Calculations on NaMnInS3 (Cmcm) with r2SCAN yield a largest atomic moment of 4.03 μB, a magnetisation of 0.00 T and a lead of parallel spins over the best other order of -108 meV per magnetic atom. Calculations on Sc3Al (P63/mmc) with PBE yield a largest atomic moment of 0.20 μB, a magnetisation of 0.12 T, a size of the spin polarisation at Fermi level of 21 % and a lead of parallel spins over the best other order of 3 meV per magnetic atom. With r2SCAN, we obtain for LiFe4As4 (P4mm) a largest atomic moment of 2.85 μB, a magnetisation of 0.00 T, a size of the spin polarisation at Fermi level of 0.0 % and a lead of parallel spins over the best other order of -138 meV per magnetic atom. With r²SCAN+U, we obtain for TlNb2MoF6 (R-3m) (remark: the magnetic order is undecided) a largest atomic moment of 3.77 μB, a magnetisation of 0.01 T and a size of the spin polarisation at Fermi level of 3 %. With r2SCAN, we obtain for Cs2CoVF6 (Pmma) a largest atomic moment of 2.59 μB, a magnetisation of 0.00 T and a lead of parallel spins over the best other order of -40 meV per magnetic atom. Calculations on MnTaTe4 (P-3m1) with r²SCAN+rVV10 (remark: the magnetic order is undecided) yield a largest atomic moment of 3.56 μB, a magnetisation of 0.24 T, a size of the spin polarisation at Fermi level of 28 % and a lead of parallel spins over the best other order of 2 meV per magnetic atom. Calculations on Gd2NiSb4 (P-4m2) with r²SCAN+rVV10 yield a largest atomic moment of 7.09 μB, a magnetisation of 0.00 T, a size of the spin polarisation at Fermi level of 0.0 % and a lead of parallel spins over the best other order of -9 meV per magnetic atom. Experiment gives FeS (hexagonal) an ordered moment of 4 μB (for Fe, neutron diffraction). With r2SCAN, we obtain for FeS (Pnnm) a largest atomic moment of 3.09 μB, a magnetisation of 0.00 T, a size of the spin polarisation at Fermi level of 0.0 % and a lead of parallel spins over the best other order of -199 meV per magnetic atom. Experiment gives FeOF (tetragonal, P42/mnm) an ordered moment of 4.8 μB (for Fe, neutron diffraction). Calculations on FeOF (Imma) with r²SCAN+U yield a largest atomic moment of 3.63 μB, a magnetisation of 0.00 T and a lead of parallel spins over the best other order of -363 meV per magnetic atom. With HSE06, we obtain for Ca4MnO5 (R-3m) a largest atomic moment of 4.34 μB, a magnetisation of 0.00 T and a lead of parallel spins over the best other order of -11 meV per magnetic atom. Calculations on CrNbO4 (Cmmm) with r²SCAN+U+rVV10 yield a largest atomic moment of 2.43 μB, a magnetisation of 0.00 T and a lead of parallel spins over the best other order of -8 meV per magnetic atom. With r²SCAN+U, we obtain for CsCuFeF6 (C2/m) a largest atomic moment of 4.05 μB, a magnetisation of 0.00 T and a lead of parallel spins over the best other order of -37.4 meV per magnetic atom.